First-principles data

| Compound | Symmetry | Theory | Volume [Å³/atom] |
|---|---|---|---|
| trigonal Nb3Mn5Co3Ga | P3m1 | r²SCAN | 12.4 |